Simulation summary

O vacancy close to the Ge(001)/SiO2 interface, 2.8 Å into the amorphous SiO2 from interface 2, at a site bonded to 2 Si
functional: HISS
remark: one site in one model; one charge is only metastable; the same calculation in HSE06 missed its lab check
defect level (+1/0) above EV of germanium: -1.65 eV